Computed values

- gas-phase reaction Hf(CH3O)(MeCp)2(CH3) + Si(NH2)4 → Hf(NHSi(NH2)3)(MeCp)2(CH3) + CH3OH, second reactant: a molecular model of an amino group; surface modeled: silicon nitride: transition-state theory with Eckart tunneling on PW6B95-D3(BJ)//ωB97X-D3(BJ) (remark: not checked against measurements) log₁₀[k_∞(100 °C)/(cm³ molec⁻¹ s⁻¹)] -25.3, log₁₀[k_∞(200 °C)/(cm³ molec⁻¹ s⁻¹)] -23.4, log₁₀[k_∞(300 °C)/(cm³ molec⁻¹ s⁻¹)] -22.2, log₁₀[k_∞(400 °C)/(cm³ molec⁻¹ s⁻¹)] -21.4
- perovskite-type SrTiO3 with 2 N and 1 vacancy, both on the O sublattice, per 8 formula units, most stable configuration found, fully relaxed cell, P1 symmetry: DFT (PBEsol) (remark: not checked against measurements) softest optical mode frequency at Γ (39 atoms per cell, LO-TO splitting not included) 37 cm-1, highest optic-mode wavenumber at the Brillouin-zone centre (cell of 39 atoms, LO–TO splitting omitted) 999 cm-1
- native copper oxide modeled as Cu2O(100) with 5.6 bridging OH nm⁻², reaction O-H* + MoO2Br2 → O-MoO2Br* + HBr, surface cell area 1.43 nm²: rev-vdW-DF2//r2SCAN+rVV10 (remark: r2SCAN+rVV10 missed its lab check on barriers; the path was followed in a higher electronic state) ΔE_TS (vs. separated reactants) -0.28 eV
- Σ3 (55-1)/(117)[1-10] asymmetric tilt GB in B1-ZrN: r2SCAN meta-GGA (remark: not checked against measurements; a lower structure may exist; the cut leaves faces that lie above the crystal's plain ones) work of separation (W_sep) 3.55 J/m^2
- a-InZnO (In:Zn = 2:1), In atom (bonded to 6 O at 2.12 to 2.39 Å), quenched sample no. 1, free of defects: HSE06 on r2SCAN geometries (remark: such values missed their lab check, which had only other elements; a learned potential made the glass) nuclear quadrupole interaction constant C_Q(¹¹⁵In) -174 MHz
- H loss from cyclo[C(CHCH)CHCHCHCHCH]* to the surface, giving cyclo[C(CHC)CHCHCHCHCH]* + H*, on Ru(0001): harmonic transition-state theory on RPBE//rev-vdW-DF2 decadic logarithm of the forward rate coefficient in s⁻¹ at 200 °C 10.1, decadic logarithm of the forward rate coefficient in s⁻¹ at 300 °C 10.6, decadic logarithm of the forward rate coefficient in s⁻¹ at 400 °C 11.0, log₁₀(k_−1/s⁻¹), reverse step, per site with θ = 1 for each reacting adsorbate, T = 300 °C 7.9
- Cu (copper) (space group Fm-3m, cubic), (100) cleavage with Sb replacing Cu atoms at the fracture plane, Γ_Sb = 3.92 nm⁻² (1 per 4 primitive 2D cells), cell charge q = 0, cleaved between atomic planes spaced by 1.79 Å: RPBE on rescaled r2SCAN geometries (remark: not checked against measurements) change in rigid work of separation per Sb atom relative to the pure crystal -1.13 eV, ideal cleavage strength (rigid separation, estimated at the opening where the r2SCAN stress peaks) 14.1 GPa, relative change in peak traction compared with the pure crystal, estimated at the r2SCAN peak opening -22.6 %
- argutite (germania), F substitutional on O complexed with a Ge-site vacancy (FO–VGe), spin-1/2 center with charge -2, near-Cs symmetry: DD-PBE0 on HSE06 geometries spin population summed over all F atoms 0.00 electrons, spin population summed over all Ge atoms -0.02 electrons, spin population summed over all O atoms 1.02 electrons
- the reaction MoO(OH)* → MoO2* + H* on Si-terminated tetragonal MoSi2(112): RPBE//rev-vdW-DF2 activation energy from the adsorbed reactant 0.95 eV
- 3C-silicon carbide (space group F-43m, cubic), P substitutional on Si (PSi), [defect] = 1×10²⁰ cm⁻³, q = +1, ignoring scattering from mobile carriers: HSE06 (partly with r2SCAN force constants) + T-matrix and Boltzmann transport (remark: the same calculation in r2SCAN missed its lab check on dopants that give free carriers; the defect's scattering is probably a little low) drop in κ_lat at room temperature 5.2 %, defect-induced thermal resistivity at room temperature 0.10 m K/kW
- non-crystalline HfO2 with 6.7 surface OH groups per square nanometer, tricarbonyl(trimethylenemethane)ruthenium adsorbed on a full inhibitor layer of butylphosphonic acid (bound by BuPO3H2 + OH* → PC4H10O3* + H2O; 3.3 per nm²), surface cell area 1.19 nm²: r2SCAN+rVV10 (remark: not checked against measurements; one patch of a glass that a learned potential made) adsorption energy of the intact molecule, negative when bound -0.59 eV
- MnP-type NiSi(010) with one adsorbed H atom per cell, 114 Å² surface cell: r2SCAN + Boltzmann transport (remark: this method missed its lab check on pure metals) degree of diffuse electron scattering, 1 - p (0 when purely specular) 0.624, Δρ·d per surface, thick-film limit, averaged over current directions 13.54 μΩ cm nm, surface-scattering contribution to the resistivity–thickness product per surface, thick-film limit, current along [100] 10.19 μΩ cm nm, surface-scattering contribution to the resistivity–thickness product per surface, thick-film limit, current along [001] 16.88 μΩ cm nm, σ_diff per defect 26.3 Å², increase in ρt over the clean surface, normalized to 1 defect per nm² 5.71 μΩ cm nm
- ZrO2:Ca (Pca2₁, 3.12% cation-site substitution, 1.56% of O sites vacant for charge balance), (111) layer strained biaxially by +3%, random alloy modelled by a single Zr31CaO63 SQS, no domain walls, long axis as 1 and polarization direction as 3, fluorite taken as the nonpolar reference: r2SCAN+rVV10 (remark: not checked against measurements) d33,eff of a clamped film along the film normal 5.53 pm/V
- model SiOCH: methylated a-SiO2, 2.8 Si-CH3 nm⁻², 1.4 OH nm⁻², 1,2-ethanedithiol adsorbed, surface cell area 1.45 nm², p = 10 Pa: transition-state theory on optB88-vdW//r2SCAN+rVV10 (remark: not checked against measurements; one patch of a glass that a learned potential made; the slab may have a lower form) common logarithm of the fraction of sites occupied by the intact molecule at equilibrium at 250 °C, disregarding reactions -3.6
- Cl2 adsorbed on bare Ir(111), coverage 0.98 per nm², reacted: split into 2 × Cl (on Ir), 1 Cl-Cl bond opened: vdW-DF2 (remark: the same calculation in r2SCAN+rVV10 missed its lab check) energy change on reactive adsorption of the gas-phase molecule (negative if exothermic) -2.79 eV
- Hf(CH3O)(MeCp)2(CH3)(NH2) adsorbed on Hf/N-terminated HfN(100): rev-vdW-DF2 (remark: this method missed its lab check; the program warned about an electronic state; some starts fell apart, so it may be short-lived) formation energy referenced to solid Hf and gas-phase CH4, H2O, NH3 and H2 8.34 eV
- amorphous In-Ga-Zn-O (In:Ga:Zn = 1:3:2), Ga atom (bonded to 4 O at 1.83 to 1.88 Å), quenched sample no. 2, free of defects: r2SCAN meta-GGA (remark: such values missed their lab check; a learned potential made the glass) quadrupole interaction constant C_Q of the ⁷¹Ga nucleus -13.0 MHz, EFG asymmetry parameter η 0.72
- the gas-phase dissociative electron attachment e⁻ + Re(O)H → ReO + H⁻: B2GP-PLYP-D3(BJ)//ωB97X-D3(BJ) (remark: not checked against measurements; a ground state's spin is unsure; lacks the spin-orbit correction) thermodynamic threshold (T = 0 K) 2.59 eV
- gaseous Ru(allyl)I(CO)3, name: (allyl)tricarbonyliodoruthenium: ωB97M-V without VV10//ωB97X-D3(BJ) total dipole moment 4.45 D
- hydrogenated amorphous silicon carbonitride (a-SiCN:H, 39 at.% H, Si36N22C28H54 cell), reaction Si-C + CH3OH → Si-OCH3 + H-C of one molecule with one Si-C bond, single typical site: bond length 1.89 Å, Si under attack with 3 N and 1 C neighbors, departing C with 2 H and 2 Si neighbors and angles to the bond of 107°, 110° and 115°: rev-vdW-DF2 on r2SCAN+rVV10 geometries (remark: not checked against measurements; the glass is a bond-switching model) energy of the molecular precursor state relative to the gas-phase molecule plus the empty glass -0.57 eV
- SiI2_ad → SiI_ad + I_ad on RhSi(011) (MnP-type, Si-terminated, axes b < a < c): harmonic transition-state theory on rev-vdW-DF2 (remark: this method missed its lab check on barriers) decadic logarithm of the forward rate coefficient in s⁻¹ at 200 °C 8.8, decadic logarithm of the forward rate coefficient in s⁻¹ at 300 °C 9.4, decadic logarithm of the forward rate coefficient in s⁻¹ at 400 °C 9.9, log₁₀(k_−1/s⁻¹), reverse step, per site with θ = 1 for each reacting adsorbate, T = 300 °C 9.7, log10 of the probability of reaction per surface impingement from the gas at 300 °C 0.0
- a-GaZnO (Ga:Zn = 5:1), Ga atom (bonded to 5 O; 3.53 Å from the defect) at interstitial H (charge -1; as a hydroxyl; nearest metals Ga at 2.3 Å, Zn at 2.8 Å, Ga at 3.0 Å, Ga at 3.1 Å and Ga at 3.1 Å): LAK on r2SCAN geometries (remark: such values missed their lab check; a learned potential made the glass; metals trap two of the electrons, and in HSE06 such forms are almost never as stable as charge +1) quadrupole interaction constant C_Q of the ⁷¹Ga nucleus 14.3 MHz
- splitting of an adsorbed CCHCHC molecule into 2 CHC adspecies on N/Ti-terminated TiN(100): r2SCAN+rVV10//rev-vdW-DF2 (remark: the same calculation in rev-vdW-DF2 missed its lab check; a much lower path may exist) activation energy from the adsorbed reactant 1.99 eV
- isolated neutral B–Kr atom pair, b = 0 trajectory on the lowest electronic state found, as a function of relative translational energy: scalar-relativistic ωB97M-V (remark: not checked against measurements) minimum internuclear distance at a collision energy of 1 eV 2.067 Å, minimum internuclear distance at a collision energy of 3 eV 1.700 Å, minimum internuclear distance at a collision energy of 10 eV 1.359 Å, minimum internuclear distance at a collision energy of 30 eV 1.093 Å, minimum internuclear distance at a collision energy of 100 eV 0.811 Å, minimum internuclear distance at a collision energy of 300 eV 0.565 Å